Computed values

a shorted capacitor of polar (Pca21) ZrO2 (001) between W(110) electrodes, 8 cation planes thick, bcc W strained to fit the film, abrupt single-domain model, polarization counted from cubic fluorite, with 1/2 O removed and 1/2 F added for each outermost cation at its top interface, polarized away from the top interface; r2SCAN+rVV10 (remark: not checked against measurements); out-of-plane polarization in the film's middle as a share of the bulk's 108 %
shorted metal-ferroelectric-metal structure of Pca2_1 Hf₀.₅Zr₀.₅O₂(001) with N-terminated ZrN(111) as top and bottom electrodes, 8 cation planes thick, ordered alloy, rock-salt ZrN strained to fit the film, abrupt single-domain model, polarization counted from cubic fluorite; r2SCAN+rVV10 (remark: not checked against measurements; the electrode is strained by up to 6.7%; an electrode reconstructed); out-of-plane polarization in the film's middle as a share of the bulk's 109 %
MFM capacitor at 0 V (ferroelectric: Pca21 Hf₀.₅Zr₀.₅O₂ (111), both electrodes: Ir (111)), 6 cation planes thick, ordered alloy, fcc Ir strained to fit the film, abrupt single-domain model, polarization counted from cubic fluorite, with 1/2 O removed and 1/2 N added for each outermost cation at its top interface, polarized toward the top interface; r2SCAN+rVV10 (remark: not checked against measurements); out-of-plane polarization in the film's middle as a share of the bulk's 90 %
polar Pca2_1 Hf₀.₅Zr₀.₅O₂(001) slab between the (110) faces of two silver electrodes shorted together, 8 cation planes thick, ordered alloy, fcc Ag strained to fit the film, abrupt single-domain model, polarization counted from cubic fluorite; r2SCAN+rVV10 (remark: not checked against measurements; the electrode is strained by up to 6.8%; an electrode reconstructed); out-of-plane polarization in the film's middle as a share of the bulk's 91 %
short-circuited thin-film capacitor of (001)-oriented P4mm PbTiO₃ contacted by the RuO₂ planes of two SrRuO₃(001) electrodes, 17 cation planes thick, ending in PbO, cubic perovskite SrRuO3 strained to fit the film, abrupt single-domain model, with Ca in place of all the outermost cations at its top interface, polarized away from the top interface; r2SCAN+rVV10 (remark: not checked against measurements; a band edge is near the Fermi level in r2SCAN+rVV10, so carriers may spill into the film); out-of-plane polarization in the film's middle as a share of the bulk's 68 %
shorted metal-ferroelectric-metal structure of Pca2_1 Hf₀.₅Zr₀.₅O₂(001) with Ta-terminated TaN(111) as top and bottom electrodes, 8 cation planes thick, ordered alloy, rock-salt TaN strained to fit the film, abrupt single-domain model, polarization counted from cubic fluorite, with 1/2 F added for each outermost cation at its top interface, polarized toward the top interface; r2SCAN+rVV10 (remark: not checked against measurements; an electrode reconstructed); out-of-plane polarization in the film's middle as a share of the bulk's 95 %
a shorted capacitor of wurtzite Al0.67Sc0.33N (0001) between Mo(110) electrodes, 8 cation planes thick, ordered alloy with zigzag chains of the rarer cation, bcc Mo strained to fit the film, abrupt single-domain model, with W in place of the metal of the electrode's first plane at its top interface, polarized away from the top interface; r2SCAN+rVV10 (remark: not checked against measurements); out-of-plane polarization in the film's middle as a share of the bulk's 103 %
wurtzite Zn₀.₆₇Mg₀.₃₃O(0001) sandwiched between short-circuited Zr(0001) electrodes, 8 cation planes thick, ordered alloy with zigzag chains of the rarer cation, hcp Zr strained to fit the film, single domain; r2SCAN+rVV10 (remark: not checked against measurements; an interface reacted; carriers spilled into the film in r2SCAN+rVV10, so barriers and fields reflect a pinned band edge, not the interface); out-of-plane polarization in the film's middle as a share of the bulk's 103 %